Simulation summary

We ran rev-vdW-DF2//r²SCAN+rVV10 on bis(ethylcyclopentadienyl)ruthenium adsorbed on a full inhibitor layer of butanethiol (bound by BuSH → C4H9S* + ½ H2; 6.1 per nm²) on bare W(110) surface (1.48 nm² periodic slab model) (remark: not checked against measurements) and found that its energy change on adsorption of the intact molecule (negative if bound) is -0.40 eV.
When the reaction O-H* + HfCp(NMe2)3 → O-Hf(C5H5)(NMe2)2* + HNMe2 (HfCp(NMe2)3 = (cyclopentadienyl)tris(dimethylamido)hafnium) at a full inhibitor layer of 1-hexyne (bound by BuCCH + OH* → C6H9* + H2O; 5.0 per nm²) on amorphous HfO2 with 6.7 OH per nm² (1.19 nm² cell, gas at 10 Pa) is calculated with transition-state theory on r²SCAN+rVV10 (remark: not checked against measurements; from a constrained structure, not a true saddle; one patch of a glass that a learned potential made; with estimated vibrations), the Arrhenius activation energy E$_a$ with the adsorbed state as initial state, T = 250 °C is 7.75 eV, the log10 of the prefactor of the reaction from the adsorbed state in s⁻¹ at 250 °C is 8.1, the log10 of the surface reaction rate constant relative to the adsorbed state, k in s⁻¹, T = 250 °C is -66.5 and the log10 of the fraction of impinging molecules that react at 250 °C is -78.9.
When the reaction Hf(OtBu)4 → Hf(OtBu)3* + OtBu* (Hf(OtBu)4 = tetrakis(tert-butoxo)hafnium) on Ru(0001), with a quarter layer of O in hcp hollows (2×2) (1.76 nm² cell, gas at 10 Pa) is calculated with transition-state theory on rev-vdW-DF2//r²SCAN+rVV10 (remark: this method missed its lab check on sticking probabilities; includes a rearrangement of the surface; the product can fall back, so it assumes a further step that takes 1 s; the saddle covers only part of the step; the saddle may be that of another motion), the log10 of the site-normalized net reaction rate in s⁻¹ at 150 °C, with competing channels neglected is 4.1, the log10 of the site-normalized net reaction rate in s⁻¹ at 250 °C, with competing channels neglected is 3.7, the log10 of the site-normalized net reaction rate in s⁻¹ at 350 °C, with competing channels neglected is 0.4 and the log10 of the site-normalized net reaction rate in s⁻¹ at 450 °C, with competing channels neglected is -2.1.
We ran transition-state theory on ωB97M-V//r²SCAN+rVV10 on the reaction [C4H9O3P]H* + MoO2Cl2 → [C4H9O3P]MoO2Cl* + HCl at a full inhibitor layer of butylphosphonic acid (bound by BuPO3H2 + OH* → PC4H10O3* + H2O; 1.4 per nm²), less one molecule per cell, on amorphous WO3 with 4.1 OH per nm² (a model of tungsten's native oxide) (1.46 nm² cell, gas at 10 Pa) (remark: not checked against measurements; a lower path may exist; from a constrained structure, not a true saddle; one patch of a glass that a learned potential made; the products lie above the transition state; with estimated vibrations) and found that its Arrhenius activation energy E$_a$ with the adsorbed state as initial state, T = 400 °C is 0.58 eV, its log10 of the surface reaction rate constant relative to the adsorbed state, k in s⁻¹, T = 400 °C is 8.9 and its log10 of the fraction of impinging molecules that react at 400 °C is -4.1.
When tris(dimethylamino)silane adsorbed on a full inhibitor layer of butanethiol (bound by BuSH → C4H9S* + ½ H2; 6.1 per nm²) on bare Cu(111) surface (1.48 nm² periodic slab model) is calculated with r²SCAN+rVV10 (remark: not checked against measurements), the energy change on adsorption of the intact molecule (negative if bound) is -0.43 eV.
When the reaction Ru(acac)3 → Ru(acac)2* + acac* (Ru(acac)3 = tris(acetylacetonato)ruthenium) on a-Al$_2$O$_3$ with a surface OH coverage of 7.2 per nm² (2.22 nm² periodic slab model) is calculated with r²SCAN+rVV10 (remark: this method missed its lab check on barriers; a lower, reacted state exists; one patch of a glass that a learned potential made; the slab has a lower form), the activation energy from the adsorbed state is 1.89 eV.
We ran rev-vdW-DF2//r²SCAN+rVV10 on dicarbonyl(cyclopentadienyl)(ethyl)ruthenium adsorbed on a full inhibitor layer of bis(dimethylamino)dimethylsilane (bound by SiMe2(NMe2)2 + H* → SiC4H12N* + C2H7N; 2.1 per nm²), less one molecule per cell, on a-SiO$_2$ with a surface OH coverage of 4.1 per nm² (1.45 nm² periodic slab model) (remark: not checked against measurements; one patch of a glass that a learned potential made; the reference layer relaxed to a lower form; the slab has a lower form) and found that its energy change on adsorption of the intact molecule (negative if bound) is -0.72 eV.
When (1-ethyl-1,4-cyclohexadiene)(ethylbenzene)ruthenium adsorbed on wurtzite CoO(0001) with 5.7 bridging OH per nm² (a model of cobalt's native oxide) (1.40 nm² cell) is calculated with transition-state theory on rev-vdW-DF2//r²SCAN+rVV10 (remark: not checked against measurements; crowded by its periodic images; this method nearly closes the oxide's gap), the molecular desorption activation energy from the local Arrhenius slope at 250 °C is 0.71 eV, the log10 of the rate constant for non-dissociative desorption in s⁻¹ at 150 °C is 9.9, the log10 of the rate constant for non-dissociative desorption in s⁻¹ at 250 °C is 11.5 and the log10 of the rate constant for non-dissociative desorption in s⁻¹ at 350 °C is 12.6.
When bis(ethylcyclopentadienyl)ruthenium adsorbed on a full inhibitor layer of butanethiol (bound by BuSH → C4H9S* + ½ H2; 6.5 per nm²), less one molecule per cell, on clean NiAl(110) (0.92 nm² supercell, gas pressure 10 Pa) is calculated with transition-state theory on rev-vdW-DF2//r²SCAN+rVV10 (remark: not checked against measurements; the reference layer relaxed to a lower form; with estimated vibrations), the log10 θ$_{eq}$ of the intact molecule at 250 °C, neglecting reactions is -8.3.
When the reaction [C4H3S]* + Mo(CO)6 → [C4H3S]Mo(CO)5* + CO at a full inhibitor layer of thiophene (bound by thiophene → C4H3S* + ½ H2; 3.9 per nm²) on clean TiN(100) (1.78 nm² periodic slab model) is calculated with r²SCAN+rVV10, the transition-state Bader charge of the reacting S atom is 0.08 e, the transition-state Bader charge of the reacting Mo atom is 1.43 e and the transition-state Bader charge of the reacting C atom is 1.16 e.
When the reaction Ru(tmm)(CO)3 → Ru(tmm)(CO)2* + CO (Ru(tmm)(CO)3 = tricarbonyl(trimethylenemethane)ruthenium) at a full inhibitor layer of ethanol (bound by EtOH + OH* → C2H5O* + H2O; 3.4 per nm²) on amorphous MoO3 with 4.1 OH per nm² (a model of molybdenum's native oxide) (1.46 nm² cell, gas at 10 Pa) is calculated with transition-state theory on r²SCAN+rVV10 (remark: not checked against measurements; from a constrained structure, not a true saddle; one patch of a glass that a learned potential made; with estimated vibrations), the log10 of the prefactor of the reaction from the adsorbed state in s⁻¹ at 250 °C is 14.0 and the log10 of the surface reaction rate constant relative to the adsorbed state, k in s⁻¹, T = 250 °C is -3.2.
When the reaction Si-H* + MoOCl4 → Si-(MoOCl4·H)* on H-terminated Si(110) (one H per top-layer Si atom) (1.25 nm² supercell, gas pressure 10 Pa) is calculated with transition-state theory on HSE06-D3(BJ)//r²SCAN+rVV10 (remark: r2SCAN+rVV10 missed its lab check on sticking probabilities; an electron probably moves on adsorption; its electronic state is in doubt; the path was followed in a higher electronic state; with estimated vibrations), the log10 of the surface reaction rate constant relative to the adsorbed state, k in s⁻¹, T = 250 °C is 4.7.
When the reaction [C4H9S]* + Ru(EtCp)2 → EtCp* + [C4H9S]Ru(EtCp) (Ru(EtCp)2 = bis(ethylcyclopentadienyl)ruthenium) at a full inhibitor layer of butanethiol (bound by BuSH → C4H9S* + ½ H2; 5.0 per nm²) on Mo(110) with a (2×1) array of threefold-coordinated O adatoms at a coverage of 0.5 ML (1.82 nm² supercell, gas pressure 10 Pa) is calculated with transition-state theory on optB88-vdW//r²SCAN+rVV10 (remark: not checked against measurements; a product has no bond to the surface, and might desorb; no saddle was found; the products lie above the transition state; with estimated vibrations), the log10 of the site-normalized net reaction rate in s⁻¹ at 150 °C, with competing channels neglected is -34.1, the log10 of the site-normalized net reaction rate in s⁻¹ at 250 °C, with competing channels neglected is -26.7 and the log10 of the site-normalized net reaction rate in s⁻¹ at 350 °C, with competing channels neglected is -21.8.
When the reaction C4H9S* + H2 → BuSH + H* at a full inhibitor layer of butanethiol (bound by BuSH + OH* → C4H9S* + H2O; 3.8 per nm²) on OH-terminated disordered RuO$_2$ layer on Ru(0001) at 3.8 OH/nm², modelling native ruthenium oxide (1.57 nm² periodic slab model) is calculated with rev-vdW-DF2//r²SCAN+rVV10 (remark: r2SCAN+rVV10 missed its lab check on layers' densities and losses; a structure isn't fully relaxed; its electronic state is in doubt; one patch of a glass that a learned potential made), the activation energy from the adsorbed state is 1.15 eV and the ΔE$_{TS}$ (vs. separated reactants) is 0.88 eV.